{"compound": "CC(O)CHC(CF)O(ads) → CC(O)CHC(C)O(ads) + F(ads) on Al/Cu-terminated η2-CuAl(001) in the b < c < a axis setting", "method": "r2SCAN+rVV10//rev-vdW-DF2", "remark": "not checked against measurements; the surface itself rearranges", "reaction energy (each species adsorbed separately) [eV]": -2.06}
{"compound": "bond cleavage in SiBr₂N(CH₃)₂* yielding N(CH₃)₂* and SiBr₂* on the Sc/Si-terminated (010) facet of ScSi (axes chosen so that c < a < b)", "method": "r2SCAN+rVV10//rev-vdW-DF2", "remark": "not checked against measurements", "reaction energy (each species adsorbed separately) [eV]": -0.58}
{"compound": "GaN(0001), with NH2 on three in four of the top Ga atoms and NH3 on the rest", "system": "etch step *Ga + *NH2 + HI(g) → *Ga-I + NH3(g) (HI turning NH2 into NH3), 1.05 nm² cell", "method": "HSE06-D3(BJ)//r2SCAN+rVV10", "remark": "not checked against measurements; the polar slab has an unscreened field", "reaction energy (from the separated reactants to the separated products, at the best site found) [eV]": -1.23, "reaction energy (from the separated reactants to the adsorbed products, before desorption) [eV]": -1.08}
{"compound": "bond scission in SiCl₃F* yielding SiCl₂F* + Cl* on Si-terminated HfSi(210) (axes chosen so that b < c < a)", "method": "rev-vdW-DF2", "remark": "not checked against measurements", "reaction energy (each species adsorbed separately) [eV]": -2.15}
{"compound": "the reaction HCN* → CH* + N* on Pt(111)", "method": "r2SCAN+rVV10//rev-vdW-DF2", "remark": "not checked against measurements", "reaction energy (each species adsorbed separately) [eV]": -0.75}
{"compound": "Si₀.₅Ge₀.₅(100)-2×1 with one H saturating the dangling bond of each dimer atom", "system": "etch step (*Ge)GeH3 → *GeH + GeH2(g) (GeH2 leaving; once the site has reacted with 2 H2), 1.22 nm² surface cell", "method": "HSE06-D3(BJ)//r2SCAN+rVV10 with a ωB97M-V cluster correction", "remark": "r2SCAN+rVV10 missed its lab check on desorption; may include the relief of strain in an etched pit; one random arrangement of the alloy", "reaction energy (to the separated products) [eV]": 2.03}
{"compound": "hydroxylated β-Ga₂O₃ substrate, (010) face, OH site density 5.8 nm^-2 (terminal) and 5.8 nm^-2 (bridging)", "system": "reaction O-H* + O-Ga(NMe2)2* → (O)2Ga(NMe2)* + HNMe2 (later ligand exchange; following O-H* + Ga(NMe2)3 → O-Ga(NMe2)2* + HNMe2; the grafted Ga is bonded to one O and one OH of the surface), 1.37 nm² surface cell", "method": "r2SCAN+rVV10", "remark": "not checked against measurements; other bonds change too", "reaction energy (to the separated products) [eV]": 1.01, "reaction energy (to the adsorbed products, before desorption) [eV]": 0.16, "desorption energy of the gaseous product [eV]": 0.85}
{"compound": "elementary step Si₂H₆* + I* ⟶ SiH₃SiH₂* + HI* on I-precovered Mo(321) at 5.4 I per nm²", "system": "surface cell area 1.11 nm²", "method": "rev-vdW-DF2", "remark": "not checked against measurements; the layer rearranges into a higher form than its reference, and a lower one may exist; an adsorbed state may be short-lived; it may split as it lands; an adsorbate has partly split", "reaction energy (each species adsorbed separately) [eV]": 0.37}
{"compound": "amorphous-phase Al₃O₃N", "system": "reaction Al-N + H2 → Al-H + H-N of one molecule with one Al-N bond, lowest among the bonds of this kind examined", "method": "r2SCAN on r2SCAN+rVV10 geometries", "remark": "the same calculation in r2SCAN+rVV10 missed its lab check on reaction energies; a learned potential made the glass; the search is unsure in glasses with a metal", "reaction energy (from the free gas and the empty glass, negative if favourable) [eV]": 0.11}
{"compound": "surface reaction CH₃CH₂OH_ads → CH₃CHOH_ads + H_ads on Ru(0001) with 2.9 × 10¹⁴ cm⁻² of preadsorbed PF₃", "system": "surface cell area 1.02 nm²", "method": "RPBE//rev-vdW-DF2", "remark": "not checked against measurements", "reaction energy (each species adsorbed separately) [eV]": 0.17}
{"compound": "(100) LiF surface", "system": "ligand transfer F* + BF2Cl → Cl* + BF3, which hands Cl to a top Li atom (originally bonded to 5 F), 1.18 nm² surface cell", "method": "r2SCAN+rVV10", "remark": "not checked against measurements; the product has a lower form", "reaction energy (from the separated reactants to the separated products) [eV]": 1.35, "desorption energy of the gaseous product [eV]": 1.05}
{"compound": "amorphous-phase HfAl₂O₅", "system": "reaction Al-O + H2 → Al-H + H-O of one molecule with one Al-O bond, single site chosen for a low-energy product: bond length 1.73 Å, Al under attack bound to 4 O, departing O bound to 3 Al with angles of 116° and 125° to that bond", "method": "rev-vdW-DF2 on r2SCAN+rVV10 geometries", "remark": "the same calculation in r2SCAN+rVV10 missed its lab check on reaction energies; a learned potential made the glass; other bonds change too; the search is unsure in glasses with a metal; the attacked bond doesn't fully break", "reaction energy (from the free gas and the empty glass, negative if favourable) [eV]": 0.74}
{"compound": "Si(110), with one H on each top Si atom", "system": "etch step (*Si)(*SiH)SiF2 + F2(g) → (*Si)SiF3 + *SiHF (F2 breaking the Si-Si chain bond; once the site has reacted with 1 HF), 1.25 nm² cell", "method": "HSE06-D3(BJ)//r2SCAN+rVV10 with a CCSD(T) cluster correction", "remark": "not checked against measurements; the molecule's second half may instead land elsewhere or escape", "reaction energy (from the separated reactants to the product) [eV]": -7.66}
{"compound": "dissociation of adsorbed Al(CH₃)ClI into Al(CH₃)Cl* and I* on Al-terminated ZrAl₃(110) (D0₂₃ structure)", "method": "optB88-vdW//rev-vdW-DF2", "remark": "this method puts whole depositions too far uphill", "reaction energy (each species adsorbed separately) [eV]": -0.16}
{"compound": "reaction Ta(NH2)(Cp)* → TaCp(NH)* + H* on N-terminated ε-TaN(10-11)", "method": "optB88-vdW//rev-vdW-DF2", "remark": "this method puts whole depositions too far uphill", "reaction energy (each species adsorbed separately) [eV]": -1.10}
{"compound": "Hf(HBr)(NH)Br₃* formation from Hf(NH₂)Br₄* on Hf/N-terminated HfN(100)", "method": "r2SCAN+rVV10//rev-vdW-DF2", "remark": "this method puts whole depositions too far uphill", "reaction energy (each species adsorbed separately) [eV]": 1.83}
{"compound": "reaction H2* → 2 H* on Al-terminated θ-CuAl2(001) precovered with 21.9 H per nm²", "system": "surface cell area 1.46 nm²", "method": "r2SCAN+rVV10//rev-vdW-DF2", "remark": "not checked against measurements; a stray imaginary mode, so a lower structure may lie near; the surface itself rearranges", "reaction energy (each species adsorbed separately) [eV]": 0.28}
{"compound": "surface reaction C5H5* + O* → cyclo[CCHCHCHCH]* + OH* over Ir(100)", "method": "r2SCAN+rVV10//rev-vdW-DF2", "remark": "not checked against measurements", "reaction energy (each species adsorbed separately) [eV]": 0.50}
{"compound": "α-cristobalite SiO₂(101) surface with 4.9 single silanol groups/nm²", "system": "reaction Al-O-H* + Zr(NMe2)4 → Al-O-Zr(NMe2)3* + HNMe2 (next cycle's ligand exchange; following O-H* + AlMe3 → O-AlMe2* + CH4 and then O-AlMe2* + H2O → O-AlMe(OH)* + CH4 and then O-AlMe(OH)* + H2O → O-Al(OH)2* + CH4; the grafted Al is bonded to one O and one OH of the surface), 1.63 nm² supercell", "method": "HSE06-D3(BJ)//r2SCAN+rVV10 with a ωB97M-V cluster correction", "remark": "not checked against measurements; other bonds change too; the starting surface has a lower form", "reaction energy (from the separated reactants to the separated products) [eV]": -1.26, "reaction energy (from the separated reactants to the adsorbed products, before desorption) [eV]": -3.12, "desorption energy of the gaseous product [eV]": 1.86}
{"compound": "reaction Ti(N(CH3)2)2Cl* → Ti(N(CH3)2)2* + Cl* on Si/Ti-terminated Ti5Si3(0001)", "method": "r2SCAN+rVV10//rev-vdW-DF2", "remark": "this method puts whole depositions too far uphill; run without spin, with rev-vdW-DF2's change with spin added; the program warned about an electronic state", "reaction energy (each species adsorbed separately) [eV]": -0.42}
{"compound": "the reaction Al(CH3CH(CH2)CH3)(Me-amd)* → Al(Me-amd)* + CH3CH(CH2)CH3* on Al-terminated NiAl(100)", "system": "Me-amd: N,N'-dimethylacetamidinate", "method": "r2SCAN+rVV10//rev-vdW-DF2", "remark": "this method puts whole depositions too far uphill", "reaction energy (each species adsorbed separately) [eV]": 0.00}
{"compound": "methyl-terminated OSG (SiCOH) with Me/Si ≈ 0.33 (Si₃₀C₁₀O₅₅H₃₀ cell)", "system": "reaction Si-O + HBr → Si-Br + H-O of one molecule with one Si-O bond, one scissile bond of 1.62 Å selected for a low-lying transition state, with 4 O around the target Si and 2 Si around the leaving O, whose other bond is at 122° to it", "method": "r2SCAN on r2SCAN+rVV10 geometries", "remark": "the same calculation in r2SCAN+rVV10 missed its lab check on reaction energies; the glass is a bond-switching model; the attacked bond doesn't fully break", "reaction energy (from the free gas and the empty glass, negative if favourable) [eV]": 0.61}
{"compound": "otherwise clean GaAs(110) surface", "system": "reaction CH3* + H* → CH4(g) (recombinative desorption) at two bonded surface atoms (In-CH3 and As-H), 1.35 nm² surface cell", "method": "RPBE//r2SCAN+rVV10", "remark": "not checked against measurements", "reaction energy (to the separated products) [eV]": -0.85, "reaction energy (to the adsorbed products, before desorption) [eV]": -0.72, "desorption energy of the gaseous product [eV]": -0.13}
{"compound": "reaction Ta(Cp)* → Ta* + (Cp)* on Si-terminated TaSi2(10-12) precovered with 15.7 Si per nm²", "system": "surface cell area 1.53 nm²", "method": "RPBE//rev-vdW-DF2", "remark": "this method puts whole depositions too far uphill; the surface itself rearranges; the layer rearranges into a lower form than its reference; an adsorbed state may be short-lived; the layer has a lower arrangement that the search missed; the layer is metastable", "reaction energy (each species adsorbed separately) [eV]": 1.58}
{"compound": "amorphous InGaZnO4 with 6.9 OH per nm²", "system": "reaction O-BCl2* + H2O → O-BCl(OH)* + HCl (co-reactant's ligand exchange; following O-H* + BCl3 → O-BCl2* + HCl; the grafted B is bonded to one O and one OH of the surface), 1.16 nm² cell", "method": "ωB97M-V//r2SCAN+rVV10", "remark": "not checked against measurements; one patch of a glass that a learned potential made; the starting surface has a lower form", "reaction energy (from the separated reactants to the separated products, at the best site found) [eV]": -0.31}
{"compound": "N₂H₄* → NH₂NH* + H* on Rh(111) precovered with 9.9 CO/nm²", "system": "cell cross-section 1.01 nm^2", "method": "RPBE//rev-vdW-DF2", "remark": "not checked against measurements", "reaction energy (each species adsorbed separately) [eV]": 0.28}
{"compound": "bare bixbyite Sc2O3(111)", "system": "ligand transfer O* + SF4 → O-SF3* + F*, which hands F to a top Sc atom (originally bonded to 5 O), 1.67 nm² cell", "method": "HSE06-D3(BJ)//r2SCAN+rVV10", "remark": "not checked against measurements; the ligand ends on another atom", "reaction energy (from the separated reactants to the product) [eV]": -1.84, "reaction energy (from the separated reactants to the product, at the best site found) [eV]": -2.63}
{"compound": "Ge(111), with one H on each top Ge atom", "system": "etch step (*Ge)GeCl3 + Cl(g) → *Ge• + GeCl4(g) (Cl• breaking the last Ge-Ge back bond), 1.25 nm² cell", "method": "r2SCAN+rVV10", "remark": "not checked against measurements; without the halogen atom's spin-orbit coupling", "reaction energy (from the separated reactants to the separated products, at the best site found) [eV]": -1.04}
{"compound": "adsorbate-free m-ZrO₂(1̄11)", "system": "etch step *OH + *OH → *O + H2O(g) (H2O forming from OH and a neighbouring OH; once the site has reacted with 2 HCl), 1.33 nm² surface cell", "method": "ωB97M-V//r2SCAN+rVV10", "remark": "not checked against measurements; the initial surface may have a lower form", "reaction energy (to the separated products) [eV]": 2.94, "reaction energy (to the adsorbed products, before desorption) [eV]": 0.91}
{"compound": "reaction cyclo[C(CH₂CH₃)(SiI₂)CHCHCHCH]* → cyclo[C(CH₂CH₃)(SiI)CHCHCHCH]* + I* on Ni/Si-terminated NiSi(010) (axes b < a < c)", "method": "optB88-vdW//rev-vdW-DF2", "remark": "not checked against measurements", "reaction energy (each species adsorbed separately) [eV]": -0.29}
{"compound": "the reaction ZrF* → Zr* + F* on Si-terminated ZrSi2(021) (axes c < a < b)", "method": "RPBE//rev-vdW-DF2", "remark": "this method puts whole depositions too far uphill", "reaction energy (each species adsorbed separately) [eV]": 1.07}
{"compound": "a-SiO_x with x = 1.5 (simulation cell: Si₄₄O₆₆)", "system": "reaction Si-Si + HCl → Si-Cl + H-Si of one molecule with one Si-Si bond, one typical site, d(Si–Si) = 2.31 Å, attacked Si bound to 1 O + 3 Si, leaving Si to 3 O + 1 Si, ∠(attacked–leaving–neighbor) = 105°, 111°, 116°", "method": "r2SCAN on r2SCAN+rVV10 geometries", "remark": "the same calculation in r2SCAN+rVV10 missed its lab check on reaction energies; the glass is a bond-switching model", "reaction energy (from the free gas and the empty glass, negative if favourable) [eV]": 0.38}